DFT results

r²SCAN run on Sc4Al3Si (Pmm2) finished: R(450 nm) = 44 %, R(550 nm) = 44 %, R(633 nm) = 48 %, R(650 nm) = 48 %
r²SCAN run on Cu₂Ni₂La₃Ge₂Si₂ (Immm) finished: R(450 nm) = 43 %, R(550 nm) = 44 %, R(633 nm) = 44 %, R(650 nm) = 45 %
r²SCAN run on Zn₃MgSr (P4₂/mmc) finished: R(450 nm) = 69 %, R(550 nm) = 72 %, R(633 nm) = 73 %, R(650 nm) = 72 %
r²SCAN run on Al₃Cu₁₀ (P6₃/m) finished: R(450 nm) = 46 %, R(550 nm) = 71 %, R(633 nm) = 85 %, R(650 nm) = 86 %
r²SCAN run on Ca2Zn2Ge (C2/m) finished: R(450 nm) = 51 %, R(550 nm) = 48 %, R(633 nm) = 50 %, R(650 nm) = 51 %
r²SCAN run on RuTa₂Ti (I4/mmm) finished: R(450 nm) = 56 %, R(550 nm) = 54 %, R(633 nm) = 55 %, R(650 nm) = 56 %
r²SCAN run on Sc3RuRh2Ge3 (Amm2) finished: R(450 nm) = 49 %, R(550 nm) = 44 %, R(633 nm) = 46 %, R(650 nm) = 48 %
r²SCAN run on GaIrCoHf (F4̄3m) finished: R(450 nm) = 47 %, R(550 nm) = 42 %, R(633 nm) = 40 %, R(650 nm) = 41 %